Computed values

MoNi [R-3m] was studied in GGA-PBEsol, where its density of states within about 0.2 eV of the Fermi energy equals 1.213 states/eV per atom and its mean carrier speed at the Fermi energy equals 4.183 10⁵ m/s.
Within GGA-PBEsol, LaTiCoAu [Amm2] is found to have a density of states within about 0.2 eV of the Fermi energy of 1.015 states/eV per atom and a mean carrier speed at the Fermi energy of 2.436 10⁵ m/s.
Within revPBE, Fe2CoNi [Fm-3m] (at 6 GPa) is found to have a density of states within about 0.2 eV of the Fermi energy of 1.433 states/eV per atom, a mean carrier speed at the Fermi energy of 2.037 10⁵ m/s, a spin polarisation near the Fermi level of -80.30 % and a maximum spin magnetic moment on a single atom of 2.715 μ_B.
TiNbGe2Si2 [F222] was studied in GGA-PBE, where its density of states within about 0.2 eV of the Fermi energy equals 0.288 states/eV per atom.
Within GGA-PBEsol, ordered Pt2Si0.5Ge0.5 [P-6m2] is found to have a density of states within about 0.2 eV of the Fermi energy of 0.464 states/eV per atom.
La2TiFeO6 [P4/mmm] was studied in r²SCAN, where its density of states within about 0.2 eV of the Fermi energy equals 0.236 states/eV per atom, its spin polarisation near the Fermi level equals -66.40 % and its maximum spin magnetic moment on a single atom equals 3.690 μ_B.
Au2Sb [P4/nmm] (on the lattice of Zn2Sb) was studied in GGA-PBE, where its density of states within about 0.2 eV of the Fermi energy equals 0.392 states/eV per atom.
GaAlTe3 [C2/m] was studied in GGA-PBEsol (remark: doubtful), where its density of states within about 0.2 eV of the Fermi energy equals 0.137 states/eV per atom.
Within SCAN, B82 Ni2In (at 6 GPa) (remark: doubtful: the average over energy may be far from the value at the Fermi level itself, and can even change the other way) is found to have a density of states within about 0.2 eV of the Fermi energy of 0.592 states/eV per atom.
Within PW91, erbium monoarsenide [Fm-3m] is found to have a density of states within about 0.2 eV of the Fermi energy of 5.235 states/eV per atom, a mean carrier speed at the Fermi energy of 0.592 10⁵ m/s, a spin polarisation near the Fermi level of -95.12 % and a maximum spin magnetic moment on a single atom of 2.678 μ_B.
Within WC, CuPt-ordered In0.5Ga0.5Sb (+1% biaxial strain in the (11-20) plane) is found to have a density of states within about 0.2 eV of the Fermi energy of 0.022 states/eV per atom.
ZrWN2 [R-3m] was studied in GGA-PBE, where its density of states within about 0.2 eV of the Fermi energy equals 0.473 states/eV per atom and its mean carrier speed at the Fermi energy equals 6.072 10⁵ m/s.
Within GGA-PBEsol, Hf3ZrCN3 [R3m] (-0.5% uniaxial strain along [0001]) is found to have a density of states within about 0.2 eV of the Fermi energy of 0.290 states/eV per atom.
Pt2ZnAg [P4/mmm] (-3% biaxial strain in the (001) plane, other dimensions held) was studied in rSCAN, where its density of states within about 0.2 eV of the Fermi energy equals 0.440 states/eV per atom.
Within GGA-PBE, SnSeTe [P3m1] is found to have a density of states within about 0.2 eV of the Fermi energy of 0.513 states/eV per atom and a mean carrier speed at the Fermi energy of 7.031 10⁵ m/s.
Within rev-vdW-DF2, TaSnPtS6 [P3m1] is found to have a density of states within about 0.2 eV of the Fermi energy of 0.237 states/eV per atom.
Within GGA-PBE, Fe2S3 [R-3c] (-3% uniaxial strain along [0001]) (remark: doubtful) is found to have a density of states within about 0.2 eV of the Fermi energy of 0.363 states/eV per atom.
Within rev-vdW-DF2, TaMoTe4 [P-6m2] (+1.2% biaxial strain in the (0001) plane) is found to have a density of states within about 0.2 eV of the Fermi energy of 0.539 states/eV per atom, an elastic strain energy of 2.948 meV per atom and an average in-plane stress (σxx + σyy)/2 (tensile > 0) of 1.599 GPa.
elemental iron [Fm-3m] was studied in GGA-PBE (remark: doubtful), where its density of states within about 0.2 eV of the Fermi energy equals 1.728 states/eV per atom, its mean carrier speed at the Fermi energy equals 3.589 10⁵ m/s, its Hill-averaged shear modulus GH equals 170.0 GPa, its polycrystalline Young's modulus (Hill) equals 425.9 GPa, its single-crystal elastic constant C11 equals 422.5 GPa and its single-crystal elastic constant C12 equals 218.9 GPa. When Fe (Im-3m) is measured, the shear modulus is 81.6 GPa (293 K, soft). When Fe (α, Im-3m) is measured, the Young's modulus is 200 GPa.
Within LDA, InAuSb2 [P3m1] is found to have a density of states within about 0.2 eV of the Fermi energy of 0.515 states/eV per atom and a mean carrier speed at the Fermi energy of 6.660 10⁵ m/s.
HfTiFe2H2 [Amm2] was studied in GGA-PBEsol, where its density of states within about 0.2 eV of the Fermi energy equals 0.772 states/eV per atom, its spin polarisation near the Fermi level equals -14.77 % and its maximum spin magnetic moment on a single atom equals 0.355 μ_B.
MgCdO2 [P4mm] (on the lattice of MgGeO2) was studied in rev-vdW-DF2, where its density of states within about 0.2 eV of the Fermi energy equals 0.251 states/eV per atom and its mean carrier speed at the Fermi energy equals 3.507 10⁵ m/s.
Within GGA-PBE, ZrNbTi2Si4 [Pmmm] is found to have a density of states within about 0.2 eV of the Fermi energy of 0.551 states/eV per atom.
Cs2CuF4 [I4/mmm] (on the lattice of Cs2AgF4) was studied in GGA-PBEsol (remark: doubtful: the cells may be in different spin or electronic states, so their differences needn't come from the stated change), where its density of states within about 0.2 eV of the Fermi energy equals 0.152 states/eV per atom.
Within GGA-PBE, a sheet of NbSe2 is found to have a density of states within about 0.2 eV of the Fermi energy of 0.700 states/eV per atom and an average in-plane Young's modulus Y2D of 71.88 N/m.
Within PBE+rVV10L, CdPb2CuO4 [Pmm2] (at 6 GPa) is found to have a density of states within about 0.2 eV of the Fermi energy of 0.396 states/eV per atom and a maximum spin magnetic moment on a single atom of 0.000 μ_B.
Within GGA-PBE, Sr2TiNbO6 [P4/mmm] (+2.25% biaxial strain in the (001) plane) is found to have a density of states within about 0.2 eV of the Fermi energy of 0.220 states/eV per atom, an elastic strain energy of 13.51 meV per atom and an average in-plane stress (σxx + σyy)/2 (tensile > 0) of 7.446 GPa.
Within rSCAN, FePd [Pm-3m] (remark: not the ground state) is found to have a density of states within about 0.2 eV of the Fermi energy of 1.078 states/eV per atom, a mean carrier speed at the Fermi energy of 3.323 10⁵ m/s, a spin polarisation near the Fermi level of -75.89 % and a maximum spin magnetic moment on a single atom of 3.262 μ_B. Experimentally, FePd (CuAuI type, P4/mmm) has an ordered moment of 2.85 μB (for Fe).
Within SCAN, MnFeCo2 [P4/mmm] is found to have a density of states within about 0.2 eV of the Fermi energy of 0.394 states/eV per atom, a mean carrier speed at the Fermi energy of 3.970 10⁵ m/s, a spin polarisation near the Fermi level of 51.17 % and a maximum spin magnetic moment on a single atom of 3.265 μ_B.
TaSi3C4 [P3m1] was studied in GGA-PBE, where its density of states within about 0.2 eV of the Fermi energy equals 0.300 states/eV per atom.
ordered Ta0.5Nb0.5Te2 [P-6m2] (-2% biaxial strain in the (0001) plane) was studied in rev-vdW-DF2, where its density of states within about 0.2 eV of the Fermi energy equals 1.026 states/eV per atom and its average in-plane stress (σxx + σyy)/2 (tensile > 0) equals -2.744 GPa.
Within vdW-DF, Sr2TiRuO6 [I4/m] (on the lattice of Sr2HfRuO6) is found to have a density of states within about 0.2 eV of the Fermi energy of 0.288 states/eV per atom, a spin polarisation near the Fermi level of -93.88 % and a maximum spin magnetic moment on a single atom of 1.324 μ_B.